Calculated properties

- Ru3Ir2Ni in P3m1, (11-20)-oriented surface, 5.4 Å slab: DFT-r2SCAN mean NN distance 2.489 angstrom, film thickness t from the outermost nuclear positions 3.896 angstrom, shortest interatomic distance 2.430 angstrom
- HfTi2SiC4 in P3m1, (11-20)-oriented surface, 5.0 Å slab: HISS E_vac − E_VBM 4.36 eV
- TaW2Mo5 in I4/mmm, neutral molybdenum-on-tungsten antisite, vs. pure elements, 32 atoms/cell: r2SCAN+SOC energy of formation 0.03 eV
- ScGaAlN3 in P63mc, O substituting for N (next to 3 Al and 1 Sc), 1 in 18: DFT-HSE06 (remark: doubtful: it includes the strain energy of another functional's geometry) energy of substitution -0.80 eV
- Al4CO4 in Cmc21, Ti substituting for Al (site 2 of 3), 1 in 24: evGW0@r2SCAN calculated largest spacing between adjacent energy levels near the Fermi level 3.482 eV, calculated electronic gap between occupied and empty levels 2.093 eV
- Pb2SnS3 in Pmmn, (010)-oriented surface, 18.6 Å slab: BLYP (remark: doubtful: it includes the strain energy of another functional's geometry) surface formation energy 0.19 J m-2
- SrIrBN in P4/nmm, (100)-oriented surface, 9.4 Å slab: optB88-vdW electronic DOS in a window of about ±0.2 eV centered on the Fermi energy 0.600 states/eV per atom
- KNa2Au3P2 in R-3m, neutral sodium monovacancy, periodic cell with 32 atoms: DFT-r2SCAN maximum atomic displacement in the host lattice 0.317 angstrom
- TaPtSe3Te in Cm, sheet, 1 layer: rev-vdW-DF2 (remark: doubtful) E_vac − EF 4.34 eV
- Pd3In in Pm-3m, copper incorporated on the palladium sublattice, 1 of 24 replaced: DFT-r2SCAN electronic DOS in a window of about ±0.4 eV centered on the Fermi energy 0.637 states/eV per atom
- NbRh7 in Fm-3m, neutral niobium-on-rhodium antisite (next to 12 Rh), periodic cell with 32 atoms: DFT-r2SCAN electronic DOS in a window of about ±0.4 eV centered on the Fermi energy 0.977 states/eV per atom
- RbMnVCl6 in P312, (11-20)-oriented surface, 6.3 Å slab: DFT-HSE06 E_vac − E_CBM 4.52 eV
- Y8CGe3Te4 in R-3m, neutral Te vacancy (site 1 of 2), 32-atom cell, from the pure elements: DFT (LDA) (remark: doubtful: it includes the strain energy of another functional's geometry) energy of formation 2.61 eV
- wurtzite BP in P63mc, Au substituting for B, 1 in 36: DFT-HSE06 calculated largest spacing between adjacent energy levels near the Fermi level 0.675 eV, calculated electronic gap between occupied and empty levels 0.000 eV [expt.: undoped BP (zinc blende, F-43m): band gap = 2.0 eV]
- CoNi3GeSi3 in Pmm2, silver incorporated on the nickel sublattice (10-fold site), 1 of 12 replaced: BEEF-vdW electronic DOS in a window of about ±0.4 eV centered on the Fermi energy 0.241 states/eV per atom
- V4InGaC2 in P-6m2, (11-20)-oriented surface, 7.4 Å slab: DFT-PBEsol electronic DOS in a window of about ±0.2 eV centered on the Fermi energy 0.828 states/eV per atom
- Ca3Hf2TaN6 in C2/m, zirconium incorporated on the hafnium sublattice, 1 of 6 replaced: DFT-HSE06 energy of substitution 0.11 eV
- V2AlC MAX phase in P63/mmc, Zr substituting for V, 1 in 16: DFT-PBEsol energy of substitution 0.54 eV
- FeMn2CoNi8 in P-31m: DFT-r2SCAN calculated energy gap 0.00 eV
- chalcopyrite-type zinc tin phosphide, silicon incorporated on the phosphorus sublattice, 1 of 16 replaced: r2SCAN+rVV10 (remark: doubtful: it includes the strain energy of another functional's geometry) energy of substitution 1.64 eV
- V2CrCo in P4/mmm, Cu substituting for Co, 1 in 8: DFT-r2SCAN (remark: doubtful) energy of substitution 0.97 eV
- Cs2BrClF12 in R-3: DFT-PBEsol E_form -1.44 eV/atom
- NbMoRuC in P-6m2, vanadium incorporated on the niobium sublattice, 1 of 8 replaced: DFT-r2SCAN unit-cell edge length a 3.011 angstrom, cell length c 13.41 angstrom, mean distance between the dopant and its 3 nearest neighbours 2.018 angstrom, relative change in volume per atom -1.107 %
- TaW2Mo in Imm2, (010)-oriented surface, 4.5 Å slab: MACE-MPA-0 (machine-learned potential) surface formation energy 2.92 J m-2
- In3AlAs4 in R-3m: optB88-vdW electronic DOS in a window of about ±0.4 eV centered on the Fermi energy 0.479 states/eV per atom
- tetragonal zircon bismuth vanadate in I41/amd, platinum incorporated on the vanadium sublattice, 1 of 6 replaced: r2SCAN+rVV10 calculated largest spacing between adjacent energy levels near the Fermi level 0.707 eV, calculated electronic gap between occupied and empty levels 0.148 eV
- SbTeBr in C2/m, neutral tellurium monovacancy, vs. pure elements, 36 atoms/cell: HSE06+D3(BJ) (remark: doubtful: it includes the strain energy of another functional's geometry) energy of formation 1.49 eV
- Fe2Ge8As3P5 in P1: DFT-PBEsol harmonic average of the effective mass of holes over crystal directions 2.144 m₀, median energy of optical excitations 2.947 eV
- Mn2NiPtS4O16 in C2/m: DFT-PBEsol magnetization M 0.42 μ_B/atom
- manganese ditelluride in Cmcm, niobium incorporated on the manganese sublattice, 1 of 8 replaced: DFT (LDA) electronic DOS in a window of about ±0.4 eV centered on the Fermi energy 0.552 states/eV per atom, spin polarisation near the Fermi level -6.81 %, total spin magnetic moment of the cell 2.189 μB, maximum site-projected spin moment 2.947 μB
- Mg4VO5 in I4/m: optB88-vdW (remark: not the ground state) conduction-band effective mass 0.35 m₀
- Mg2PdBi in P4/mmm, zinc incorporated on the magnesium sublattice, 1 of 16 replaced: SevenNet-0 (machine-learned potential) energy of substitution 0.40 eV